Q: What does r2SCAN+U give for CuFeCm<sub>2</sub>O<sub>6</sub> (P2<sub>1</sub>/c, No. 14)?
A: The d<sub>NN</sub>(Fe–O) is 1.98 angstrom, the d<sub>NN</sub>(Cu–O) is 1.99 angstrom and the nearest-neighbour distance d(Cm–O) is 2.33 angstrom.

Task: estimate the DFT-r2SCAN result for CeO<sub>12</sub>Os<sub>3</sub>Tl<sub>2</sub> (R-3m, No. 166).
Answer: d<sub>NN</sub>(Os–O) 1.88 angstrom, d<sub>NN</sub>(Ce–O) 2.25 angstrom and d<sub>NN</sub>(Tl–O) 2.70 angstrom

Task: estimate the DFT-r2SCAN result for H<sub>6</sub>Na<sub>2</sub>Pt (Fm-3m, No. 225).
Answer: d<sub>NN</sub>(Pt–H) 1.64 angstrom and d<sub>NN</sub>(Na–H) 2.58 angstrom

Task: estimate the r2SCAN+U result for Co2LiRb3F9 (P-1, No. 2).
Answer: d<sub>NN</sub>(Co–F) 1.93 angstrom, d<sub>NN</sub>(Li–F) 2.13 angstrom and d<sub>NN</sub>(Rb–F) 2.84 angstrom

Task: estimate the DFT-r2SCAN result for In<sub>3</sub>Sc<sub>12</sub>Zn (P4/mmm, No. 123).
Answer: shortest Sc–Sc bond length 3.10 angstrom, d<sub>NN</sub>(Sc–Zn) 3.10 angstrom and d<sub>NN</sub>(Sc–In) 3.18 angstrom

Task: estimate the DFT-r2SCAN result for P<sub>2</sub>SrZn (Pnma, No. 62).
Answer: shortest P–P bond length 2.38 angstrom, d<sub>NN</sub>(Zn–P) 2.43 angstrom and d<sub>NN</sub>(Sr–P) 3.03 angstrom

Task: estimate the DFT-r2SCAN result for Fe<sub>3</sub>Ir<sub>2</sub>Pd (P4/mmm, No. 123).
Answer: d<sub>NN</sub>(Fe–Ir) 2.57 angstrom and d<sub>NN</sub>(Fe–Pd) 2.68 angstrom

Q: What does DFT-r2SCAN give for Cr<sub>4</sub>MgS<sub>8</sub> (R3m, No. 160)?
A: The d<sub>NN</sub>(Cr–S) is 2.38 angstrom and the d<sub>NN</sub>(Mg–S) is 2.52 angstrom.

Q: What does DFT-r2SCAN give for La<sub>3</sub>Pd<sub>7</sub>Si<sub>4</sub> (C2/m, No. 12)?
A: The d<sub>NN</sub>(Pd–Si) is 2.44 angstrom, the d<sub>NN</sub>(La–Pd) is 3.05 angstrom and the d<sub>NN</sub>(La–Si) is 3.07 angstrom.

Q: What does DFT-r2SCAN give for Al<sub>4</sub>IrLa<sub>2</sub>Pd<sub>3</sub> (P-4m2, No. 115)?
A: The d<sub>NN</sub>(Ir–Al) is 2.50 angstrom, the d<sub>NN</sub>(Pd–Al) is 2.50 angstrom and the d<sub>NN</sub>(La–Ir) is 3.32 angstrom.

Q: What does DFT-r2SCAN give for SrAu2ZnIn (I-4m2)?
A: The d<sub>NN</sub>(Au–In) is 2.74 angstrom, the d<sub>NN</sub>(Au–Zn) is 2.74 angstrom and the d<sub>NN</sub>(Sr–Au) is 3.37 angstrom.

Q: What does DFT-r2SCAN give for InMgPd<sub>4</sub> (Cmmm, No. 65)?
A: The d<sub>NN</sub>(Mg–Pd) is 2.72 angstrom and the d<sub>NN</sub>(Pd–In) is 2.72 angstrom.

Q: What does DFT-r2SCAN give for MgO<sub>6</sub>SbSr<sub>2</sub> (R-3, No. 148)?
A: The d<sub>NN</sub>(Sb–O) is 1.97 angstrom, the d<sub>NN</sub>(Mg–O) is 2.05 angstrom and the d<sub>NN</sub>(Sr–O) is 2.65 angstrom.

Task: estimate the DFT-r2SCAN result for Ru2IrGa4 (I4/mmm).
Answer: d<sub>NN</sub>(Ir–Ga) 2.57 angstrom and d<sub>NN</sub>(Ru–Ga) 2.57 angstrom

Task: estimate the DFT-r2SCAN result for LiSrAuS2 (P2/c).
Answer: d<sub>NN</sub>(Au–S) 2.30 angstrom, d<sub>NN</sub>(Li–S) 2.56 angstrom and d<sub>NN</sub>(Sr–S) 2.97 angstrom

Task: estimate the DFT-r2SCAN result for BRh<sub>4</sub>Y (P6/mmm, No. 191).
Answer: d<sub>NN</sub>(Rh–B) 2.15 angstrom, shortest Rh–Rh bond length 2.65 angstrom and d<sub>NN</sub>(Y–Rh) 3.05 angstrom

Q: What does DFT-r2SCAN give for Ag<sub>8</sub>Al<sub>4</sub>La (I4/mmm, No. 139)?
A: The shortest Al–Al bond length is 2.68 angstrom, the d<sub>NN</sub>(Ag–Al) is 2.71 angstrom and the d<sub>NN</sub>(La–Ag) is 3.24 angstrom.

Task: estimate the DFT-r2SCAN result for AlMo<sub>2</sub>W (P4<sub>2</sub>/mmc, No. 131).
Answer: shortest Mo–Mo bond length 2.46 angstrom, shortest W–W bond length 2.50 angstrom and d<sub>NN</sub>(Mo–Al) 2.76 angstrom

Task: estimate the DFT-r2SCAN result for MgPtRhY (F-43m, No. 216).
Answer: d<sub>NN</sub>(Mg–Rh) 2.86 angstrom, d<sub>NN</sub>(Y–Pt) 2.86 angstrom and d<sub>NN</sub>(Y–Rh) 2.86 angstrom

Task: estimate the DFT-r2SCAN result for Ge<sub>2</sub>O<sub>7</sub>Rb<sub>2</sub>Sn<sub>2</sub> (P-3m1, No. 164).
Answer: d<sub>NN</sub>(Ge–O) 1.75 angstrom, d<sub>NN</sub>(Sn–O) 2.09 angstrom and d<sub>NN</sub>(Rb–O) 3.03 angstrom

Q: What does r2SCAN+U give for FeO<sub>3</sub>Sr (C2/m, No. 12)?
A: The d<sub>NN</sub>(Fe–O) is 1.85 angstrom and the d<sub>NN</sub>(Sr–O) is 2.60 angstrom.

Q: What does DFT-r2SCAN give for BiTa(P2O7)2 (P21/c)?
A: The d<sub>NN</sub>(P–O) is 1.48 angstrom, the d<sub>NN</sub>(Ta–O) is 1.93 angstrom and the d<sub>NN</sub>(Bi–O) is 2.31 angstrom.

Q: What does r2SCAN+rVV10 give for Ba<sub>3</sub>RhZn (Pmmn, No. 59)?
A: The d<sub>NN</sub>(Rh–Zn) is 2.48 angstrom and the d<sub>NN</sub>(Ba–Rh) is 3.13 angstrom.

Task: estimate the DFT-r2SCAN result for ordered W<sub>0.5</sub>Mo<sub>0.5</sub> (P4/nmm, No. 129).
Answer: d<sub>NN</sub>(W–Mo) 2.73 angstrom and shortest Mo–Mo bond length 2.74 angstrom

Q: What does DFT-r2SCAN give for MgMnO<sub>8</sub>Pa<sub>2</sub> (C2, No. 5)?
A: The d<sub>NN</sub>(Mn–O) is 1.88 angstrom, the d<sub>NN</sub>(Mg–O) is 2.02 angstrom and the d<sub>NN</sub>(Pa–O) is 2.11 angstrom.

Q: What does DFT-r2SCAN give for Bi<sub>5</sub>Gd<sub>9</sub>O<sub>5</sub> (P4/n, No. 85)?
A: The d<sub>NN</sub>(Gd–O) is 2.24 angstrom and the d<sub>NN</sub>(Gd–Bi) is 3.16 angstrom.

Task: estimate the DFT-r2SCAN result for Cu<sub>3</sub>GeO<sub>4</sub> (Pmn2<sub>1</sub>, No. 31).
Answer: d<sub>NN</sub>(Ge–O) 1.75 angstrom and d<sub>NN</sub>(Cu–O) 1.90 angstrom

Task: estimate the DFT-r2SCAN result for Sr2Ni3ZnAs4 (P-4m2).
Answer: d<sub>NN</sub>(Ni–As) 2.40 angstrom, d<sub>NN</sub>(Zn–As) 2.54 angstrom and d<sub>NN</sub>(Sr–As) 3.21 angstrom

Task: estimate the r2SCAN+rVV10 result for Br<sub>6</sub>KPb<sub>2</sub>Tl (R3, No. 146).
Answer: d<sub>NN</sub>(Pb–Br) 3.00 angstrom, d<sub>NN</sub>(K–Br) 3.25 angstrom and d<sub>NN</sub>(Tl–Br) 3.30 angstrom

Task: estimate the DFT-r2SCAN result for N<sub>2</sub>Sr (P4<sub>2</sub>/mnm, No. 136).
Answer: shortest N–N bond length 1.25 angstrom and d<sub>NN</sub>(Sr–N) 2.46 angstrom

Task: estimate the r2SCAN+U result for AgCoCrF<sub>6</sub> (P-31c, No. 163).
Answer: d<sub>NN</sub>(Cr–F) 1.92 angstrom, d<sub>NN</sub>(Co–F) 2.05 angstrom and d<sub>NN</sub>(Ag–F) 2.45 angstrom

Task: estimate the DFT-r2SCAN result for Cr<sub>2</sub>O<sub>7</sub>Zn (P2<sub>1</sub>, No. 4).
Answer: d<sub>NN</sub>(Cr–O) 1.56 angstrom and d<sub>NN</sub>(Zn–O) 1.94 angstrom